DFT results

Li8VO6 (R-3), at 2.5 GPa by r2SCAN → density of states within about 0.4 eV of the Fermi energy 0.191 states/eV per atom, electron spin polarization in an energy window around E_F 100 %, maximum site-projected spin moment 1.003 μB